Computed values

[RPBE] orthorhombic W₃MoO₁₂ (Pmm2, #25) (remark: doubtful: it includes the strain energy of another functional's geometry): formation energy = -1.98 eV per atom